Computed values

compound	space group	case	experimental value	functional	result
SrAu2O4	I4_1/a	-	-	r2SCAN	ΔE_f -1.2 eV/atom
ordered ScSe0.25S0.75	Cmmm	-	-	r2SCAN	magnetic moment per atom 0.0 Bohr magnetons per atom
NiB	Pnma	(210) surface, no spin	-	r2SCAN	γ_surf 1.7 J m⁻²
Ti3Cr2Ge3	P63/mcm	(0001) surface	-	r2SCAN	γ_surf 1.5 J m⁻²
Bi4As2Se3	P-3m1	Cl substitutional on Se (ClSe)	-	the study of a defect (r2SCAN+rVV10, against HSE06's band edges)	E_form (mid-gap Fermi level, growth conditions favoring the defect) -0.16 eV
Ca2BeWO6	Fm-3m	-	-	r2SCAN	magnetic moment per atom 0.0 Bohr magnetons per atom
PaPt3	Pm-3m	-	-	r2SCAN	crystal density 18.68 g/cm3; energy above the convex hull of competing phases 172 meV atom⁻¹; atomization energy per atom 6.77 eV/atom; density of states at the Fermi energy 0.88 per eV per atom
AsS2	P21	(10-1) surface	-	r2SCAN+rVV10	γ_surf 0.2 J m⁻²
TlIn(BO3)2	R32	N on O's site	-	the study of a defect (r2SCAN, against HSE06's band edges)	E_form (mid-gap Fermi level, growth conditions favoring the defect) 4.78 eV
lime (calcium oxide)	-	-	density = 3.32 g/cm³ (lime, cubic), cohesive energy = 1062 kJ/mol (heats of formation)	r2SCAN	crystal density 3.38 g/cm3; energy above the convex hull of competing phases -965 meV atom⁻¹; atomization energy per atom 5.68 eV/atom
ScHf4C5	I4/m	-	-	r2SCAN	compression modulus 226 GPa
HfZrBeGe3Se	P4/nmm	-	-	r2SCAN	compression modulus 119 GPa